First-principles data

gas-phase ligand-exchange TS for WH3Cl2 + AlH3 → WH4Cl + AlH2Cl, doublet manifold, reaction step 1 of 2; ωB97X-D3(BJ); net spin population on the first reactant's atoms: 0.91